Computed values

BEEF-vdW, on RPBE's structures run on (0001) Y8CN3 surface (R-3m) finished: energy of adsorption E_ad of oxygen at the BEEF-vdW level = -3.57 eV
BEEF-vdW, on RPBE's structures run on (10-12) TaBeB surface (P63/mmc), slab: large finished: energy of adsorption E_ad of oxygen at the BEEF-vdW level = -2.71 eV
BEEF-vdW, on RPBE's structures run on (10-11) AlB2-type TaB2 surface (P6/mmm) finished: energy of adsorption E_ad of oxygen at the BEEF-vdW level = -1.49 eV
BEEF-vdW, on RPBE's structures run on Sc3Te (Cmcm), (010) surface finished: energy of adsorption E_ad of oxygen at the BEEF-vdW level = -4.19 eV
BEEF-vdW, on RPBE's structures run on Ta4AlC3 (P63/mmc), (10-10) surface finished: energy of adsorption E_ad of oxygen at the BEEF-vdW level = -2.17 eV
BEEF-vdW, on RPBE's structures run on (510) Fe7Ga3 surface (C2/m) (remark: relaxed again to a b axis 9% longer than its try's) finished: energy of adsorption E_ad of oxygen at the BEEF-vdW level = -0.46 eV
BEEF-vdW, on RPBE's structures run on (110) TaPd2 surface (Immm), slab: large finished: energy of adsorption E_ad of oxygen at the BEEF-vdW level = -1.43 eV
BEEF-vdW, on RPBE's structures run on (100) BiPtSe surface (P213) finished: energy of adsorption E_ad of oxygen at the BEEF-vdW level = 1.70 eV, OOH adsorption energy (BEEF-vdW) = 3.55 eV, oxygen adsorption energy minus OOH adsorption energy calculated with the BEEF-vdW functional = -1.85 eV